We ran r2SCAN+rVV10 on PbBi2S4 (R-3m) and found that its magnetic moment is 0.00 μB per atom.